First-principles data

* Ba₃CrTi₂O₉ (space group C2/m): r²SCAN+U net spin moment 0.0 μ_B/atom
* CoNi₂ (space group P2₁/m): r2SCAN net spin moment 1.1 μ_B/atom
* Ra2NiWO6 (space group Fm-3m): r²SCAN+U net spin moment 0.0 μ_B/atom
* Fe₂Ti₃Sb(PO₄)₆ (space group P1): r²SCAN+U net spin moment 0.2 μ_B/atom
* Cs2Gd2Se3S (space group P3m1): r²SCAN+rVV10 net spin moment 0.0 μ_B/atom
* MnP4O12 (space group C2/c): r²SCAN+U net spin moment 0.0 μ_B/atom
* Tl₃YPu₂Te₆ (space group C2/m): r²SCAN+rVV10 net spin moment 0.0 μ_B/atom
* ScRu₂Be₂ (space group P4/mbm): r2SCAN net spin moment 0.0 μ_B/atom
* K₂CrOF₅ (space group Cmcm): r²SCAN+U net spin moment 0.0 μ_B/atom
* CePdCuGe₂ (space group I4̄m2): r2SCAN net spin moment 0.0 μ_B/atom
* ReH₂Cl₆ (space group C2/c): r²SCAN+rVV10 net spin moment 0.0 μ_B/atom
* Li₂CaRuF₈ (space group Cmmm): r2SCAN net spin moment 0.0 μ_B/atom